With r2SCAN+rVV10, we obtain for AlN, layered hexagonal, buckling suppressed by constraint, Y dopant on 16.7% of cation sites (0 GPa, Al40Y8N48 quasirandom supercell, single configuration) (remark: not checked against measurements) an a of 3.398 Å and a c-axis lattice constant of 4.373 Å.
With DFT (r2SCAN), we obtain for an In atom (bonded to 5 O at 2.04 to 2.23 Å) in a-In–Ga–Zn–O with cation ratio In:Ga:Zn = 4:1:1 (defect-free, melt-quenched sample 4) (remark: such values missed their lab check, which had only other elements; a learned potential made the glass) an indium-115 quadrupolar coupling C_Q of -208 MHz and an EFG asymmetry parameter η of 0.84.